First-principles data

YScAl₂O₆ in Pmn2₁, No. 31 was studied in HSE, where its density equals 4.849 g/cm³, its mean distance to the nearest neighbour equals 1.947 Å, its lattice constant a equals 7.282 Å, its lattice constant b equals 5.288 Å, its lattice constant c equals 5.048 Å and its mean distance from Sc to its 8 nearest neighbours equals 2.292 Å.
Within HSE, YTlSeTe (112̄0) in P6̄m2, No. 187 (10.5 Å thick film) is found to have a mean distance to the nearest neighbour of 2.943 Å, a distance between the film's outermost nuclei of 9.845 Å and a shortest distance between two atoms of 2.709 Å.
Within DFT-LDA, Ca₃Ag₂F₈ (100) in P2/m, No. 10 (6.7 Å thick film) (remark: doubtful: it includes the strain energy of another functional's geometry) is found to have a surface energy of 0.36 J/m2.
A neutral missing O atom (next to 5 Li and 1 Ta) in Li₃TaO₄ in I4̄3m, No. 217 (32-site supercell, all Δμ = 0 relative to the elemental phases) was studied in r²SCAN, where its formation energy equals 7.18 eV.